Zr2HfN3 in #164, (10-10) slab, t_film = 8.3 Å | PBEsol | near-Fermi-level density of states (DOS, window half-width ≈ 0.2 eV): 0.483 states/eV per atom
PdPtGeSi in #11, (010) slab, t_film = 7.2 Å | PBE | near-Fermi-level density of states (DOS, window half-width ≈ 0.2 eV): 0.432 states/eV per atom
Pd2LaSb2 in #129, (100) slab, t_film = 4.6 Å | rev-vdW-DF2 | workfunction: 4.3 eV
NaBaLi4Si2 in #25 | PW91 (remark: doubtful) | near-Fermi-level density of states (DOS, window half-width ≈ 0.4 eV): 0.432 states/eV per atom
W2P3N in #8 | r2SCAN | transverse elastic wave velocity in the polycrystal: 3.310 km/s | Debye temperature Θ_D from the average sound velocity: 449.9 K
C54 TiGe2, (001) slab, t_film = 11.0 Å | PBE | near-Fermi-level density of states (DOS, window half-width ≈ 0.2 eV): 0.755 states/eV per atom
TiCu2LiNaSe4 in #111 | PBE | volumetric mass density: 3.981 g/cm3 | mean nearest-neighbour distance: 2.495 Å | lattice parameter a: 5.827 Å | length of lattice vector c: 6.397 Å | average nearest-neighbor distance around Cu (CN = 4): 2.488 Å | average nearest-neighbor distance around Li (CN = 4): 2.663 Å
Ir2BaP2 in #139 | r2SCAN | near-Fermi-level density of states (DOS, window half-width ≈ 0.4 eV): 0.434 states/eV per atom
GaIn3Se3S in #156, S_Se× center (site 3 of 3), 32-atom supercell, referenced to the pure elements | PBE+D3 (remark: doubtful: it includes the strain energy of another functional's geometry) | E_f: -0.3 eV
NbVO5 in Cm, (010) surface, 3.7 Å film | HSE06 | calculated minimum direct band gap: 3.882 eV
IrO2 in P42/mnm, N substituting for O, 1 in 16 | r2SCAN+D3(BJ)-ATM | near-Fermi-level density of states (DOS, window half-width ≈ 0.4 eV): 0.435 states/eV per atom
TiWO4 in #65, (010) slab, t_film = 3.4 Å | PET-OMAD-S (machine-learned potential) | surface energy γ: 1.2 J/m2